Computed values

[DFT (PBEsol)] monoclinic (P21/c) ZrO₂ where La occupies 3.12% of the cation sites and H occupies 1.56% of the anion sites, fully relaxed, single Zr₃₁LaO₆₃H SQS (remark: not checked against measurements): pseudocubic lattice parameter, shortest axis = 5.146 Å, second-longest pseudocubic lattice parameter = 5.222 Å, longest pseudocubic lattice parameter = 5.305 Å
[DFT (r2SCAN)] polar orthorhombic (Pca21) ZrO2 with N on 3.12% of the anion sites and compensating vacancies on 1.56% of the O sites, clamped to the polar phase's (001) plane at -2% biaxial strain, in its own lowest orientation, Zr32O61N2 cell (remark: not checked against measurements): pseudocubic lattice parameter, shortest axis = 4.973 Å, second-longest pseudocubic lattice parameter = 5.176 Å, longest pseudocubic lattice parameter = 5.305 Å
[r2SCAN+rVV10] scandium-doped Hf₀.₅Zr₀.₅O₂ in the polar Pca2_1 phase, Sc on 12.5% of cation sites with compensating V_O on 3.12% of O sites, Hf₁₄Zr₁₄Sc₄O₆₂ SQS supercell, one configuration, matched to the polar phase's (111) plane at 0% biaxial strain, own lowest-energy orientation (remark: not checked against measurements): pseudocubic lattice parameter, shortest axis = 5.048 Å, second-longest pseudocubic lattice parameter = 5.089 Å, longest pseudocubic lattice parameter = 5.214 Å
[DFT (LDA)] Y-doped antipolar orthorhombic Pbca HfO₂ with 12.5% Y on the cation sites and 3.12% charge-compensating O vacancies on the O sites, Hf₂₈Y₄O₆₂ SQS supercell, one configuration, matched to the polar phase's (111) plane at -2% biaxial strain, own lowest-energy orientation (remark: not checked against measurements): pseudocubic lattice parameter, shortest axis = 4.997 Å, second-longest pseudocubic lattice parameter = 5.036 Å, longest pseudocubic lattice parameter = 5.124 Å
[DFT (LDA)] non-polar orthorhombic (Pbcn) HfO2 with N on 3.12% of the anion sites and H on 3.12% of the anion sites, fully relaxed Hf₃₂O₆₀N₂H₂ supercell (remark: not checked against measurements): pseudocubic lattice parameter, shortest axis = 4.910 Å, second-longest pseudocubic lattice parameter = 5.135 Å, longest pseudocubic lattice parameter = 5.602 Å
[r2SCAN+rVV10] scandium-doped HfO₂ in the polar Pca2_1 phase, Sc on 6.25% of cation sites with compensating V_O on 1.56% of O sites, Hf₃₀Sc₂O₆₃ SQS supercell, one configuration, matched to the polar phase's (111) plane at -2% biaxial strain, own lowest-energy orientation (remark: not checked against measurements): pseudocubic lattice parameter, shortest axis = 4.989 Å, second-longest pseudocubic lattice parameter = 5.023 Å, longest pseudocubic lattice parameter = 5.176 Å
[DFT (r2SCAN)] monoclinic (P21/c) ZrO₂ where Y occupies 6.25% of the cation sites and Cl occupies 3.12% of the anion sites, fully relaxed, single Zr₃₀Y₂O₆₂Cl₂ SQS (remark: not checked against measurements): pseudocubic lattice parameter, shortest axis = 5.181 Å, second-longest pseudocubic lattice parameter = 5.302 Å, longest pseudocubic lattice parameter = 5.306 Å
[hybrid DFT (HSE06)] HfO₂:La,V (6.25 and 6.25 cat%, respectively) in the monoclinic P21/c phase, fully relaxed, single Hf₂₈La₂V₂O₆₄ SQS (remark: not checked against measurements): pseudocubic lattice parameter, shortest axis = 5.147 Å, second-longest pseudocubic lattice parameter = 5.163 Å, longest pseudocubic lattice parameter = 5.391 Å
[DFT (PBEsol)] Ce-doped tetragonal HfO₂ (P42/nmc) with 12.5% of the cation sites substituted, Hf₂₈Ce₄O₆₄ SQS supercell, one configuration, matched to the polar phase's (001) plane at -2% biaxial strain, own lowest-energy orientation (remark: not checked against measurements; the tetragonal cell is distorted, and is tetragonal only on average): pseudocubic lattice parameter, shortest axis = 4.970 Å, second-longest pseudocubic lattice parameter = 5.160 Å, longest pseudocubic lattice parameter = 5.267 Å
[r2SCAN+rVV10] antipolar orthorhombic (Pbca) Hf0.75Zr0.25O2 with Sc on 6.25% of the cation sites and compensating vacancies on 1.56% of the O sites, stress-free, one quasi-random Hf23Zr7Sc2O63 cell (remark: not checked against measurements): pseudocubic lattice parameter, shortest axis = 5.002 Å, second-longest pseudocubic lattice parameter = 5.068 Å, longest pseudocubic lattice parameter = 5.222 Å
[DFT (PBEsol)] Ba-doped antipolar orthorhombic Pbca ZrO₂ with 6.25% Ba on the cation sites and 3.12% charge-compensating O vacancies on the O sites, Zr₃₀Ba₂O₆₂ SQS supercell, one configuration, matched to the polar phase's (111) plane at -2% biaxial strain, own lowest-energy orientation (remark: not checked against measurements): pseudocubic lattice parameter, shortest axis = 4.995 Å, second-longest pseudocubic lattice parameter = 5.114 Å, longest pseudocubic lattice parameter = 5.264 Å
[r2SCAN+rVV10] polar orthorhombic (Pca21) HfO2 with Be on 3.12% of the cation sites and compensating vacancies on 1.56% of the O sites, clamped to the polar phase's (001) plane at 0% biaxial strain, in its own lowest orientation, one quasi-random Hf31BeO63 cell (remark: not checked against measurements): pseudocubic lattice parameter, shortest axis = 5.032 Å, second-longest pseudocubic lattice parameter = 5.033 Å, longest pseudocubic lattice parameter = 5.232 Å
[DFT (r2SCAN)] sulfur-substituted monoclinic HfO₂, space group P21/c, with S on 6.25% of anion sites, fully relaxed Hf₃₂O₆₀S₄ supercell (remark: not checked against measurements): pseudocubic lattice parameter, shortest axis = 5.172 Å, second-longest pseudocubic lattice parameter = 5.228 Å, longest pseudocubic lattice parameter = 5.277 Å
[DFT (PBEsol)] vacancy-compensated N-doped HfO₂ (monoclinic, P21/c) with 3.12% N on anion sites and 1.56% vacancies on O sites, in its most stable orientation for a coherent match to the (001) plane of the polar polymorph under -2% biaxial strain, Hf₃₂O₆₁N₂ supercell (remark: not checked against measurements): pseudocubic lattice parameter, shortest axis = 4.919 Å, second-longest pseudocubic lattice parameter = 5.120 Å, longest pseudocubic lattice parameter = 5.355 Å
[r2SCAN+rVV10] tetragonal (P42/nmc) HfO2 with Y on 6.25% of the cation sites and Mo on 3.12% of the cation sites, stress-free, one quasi-random Hf29Y2MoO64 cell (remark: not checked against measurements): pseudocubic lattice parameter, shortest axis = 5.065 Å, second-longest pseudocubic lattice parameter = 5.082 Å, longest pseudocubic lattice parameter = 5.175 Å
[r2SCAN+rVV10] Er-doped antipolar orthorhombic Pbca ZrO₂ with 6.25% Er on the cation sites and 1.56% charge-compensating O vacancies on the O sites, Zr₃₀Er₂O₆₃ SQS supercell, one configuration, matched to the polar phase's (001) plane at +2% biaxial strain, own lowest-energy orientation (remark: not checked against measurements): pseudocubic lattice parameter, shortest axis = 4.971 Å, second-longest pseudocubic lattice parameter = 5.177 Å, longest pseudocubic lattice parameter = 5.385 Å